Simulation summary

## amorphous oxide of Ga and Zn in the atomic ratio 2:1, O atom (bonded to 2 Ga and 1 Zn; 2.45 Å from the defect) at an O vacancy holding two H (charge 0; as two H on metals; the missing O was bonded to 3 Ga; nearest metals Ga at 1.6 Å, Ga at 2.2 Å, Ga at 3.1 Å, Zn at 3.2 Å and Ga at 3.3 Å)
LAK on r2SCAN geometries results
remark: such values missed their lab check; a learned potential made the glass
oxygen-17 quadrupolar coupling C_Q: 4.73 MHz

## reaction Me-amd* → CH3CNCH3* + CH3N* on Al-terminated θ-CuAl2(001), Me-amd: N,N'-dimethylacetamidinate
optB88-vdW//rev-vdW-DF2 results
remark: the same calculation in rev-vdW-DF2 missed its lab check
forward barrier Ea,fwd, referenced to the adsorbed reactant: 0.36 eV